DFT results

Crystal & System & Theory & Remark & Intrinsic barrier from the adsorbed state [eV] & Transition state energy with respect to the separated reactants [eV] & E$_a$,rev (from the adsorbed products) [eV] \\
\hline
amorphous SiO$_2$ with an OH coverage of 4.1 nm⁻² & etch step (*O)3Si(OH) + SF4(g) → (*O)3SiF + SF3(OH)(g) (SF4 replacing OH), one Si at the site coordinated before the step to O at 1.59, 1.61, 1.64 and 1.65 Å, 1.45 nm² simulation cell & HSE06-D3(BJ)//r²SCAN+rVV10 & r2SCAN+rVV10 missed its lab check on barriers; one patch of a glass that a learned potential made; one site of one small amorphous model; the surface is metastable, as it has a lower form & 1.32 & 0.87 & 1.45 \\